{"compound": "MoSi2", "space_group": "#139", "system": "Mo-site Mg, rich limits from the elemental reference phases or the onset of spontaneous vacancy formation, neglecting secondary compound phases", "method": "optB86b-vdW on r2SCAN geometries", "remark": "not checked against measurements; may not be converged with the cell's size", "solution energy of Mg under Mo-rich conditions, relative to bulk Mg [eV]": 3.21, "solution energy of Mg under Si-rich conditions, relative to bulk Mg [eV]": 1.83}
{"compound": "NiSi2", "space_group": "#225", "system": "Na at an interstitial site", "method": "optB86b-vdW on r2SCAN geometries", "remark": "not checked against measurements", "solution energy of Na relative to bulk Na [eV]": 2.99}